Simulation summary

Within MS-PBEl, LaAuGa2 (R-3m) is found to have a heat of formation of -0.74 eV per atom.

cubic Nb-V compound NbV2 (Fd-3m) was studied in SevenNet-0 (machine-learned potential), where its bulk modulus B_0 equals 194 GPa.

tetragonal Hf-Ir-Ag compound Hf2IrAg (P4/mmm) was studied in rMS-RPBEl, where its cell volume per atom equals 18.1 Å3/atom.

Within r2SCAN meta-GGA, orthorhombic V-Pd compound V5Pd (Cmmm) ([001] axis strained by -2.25%, remaining dimensions unchanged) is found to have a density of electronic states g(E) within roughly 0.2 eV on either side of the Fermi level of 0.818 states/eV per atom, a ΔE vs. the undeformed cell of 6.528 meV/atom and a σ_uniaxial (tensile > 0) of -7.392 GPa.